Sr2HfZrO6 (space group I4/m) by HSE06@PBE -> theoretical energy gap 5.65 eV